Calculated properties

## Pb3Bi (space group No. 221), mu star: 0.09
PBEsol, with the coupling to phonons results
γ: 12.83 mJ/(mol K²)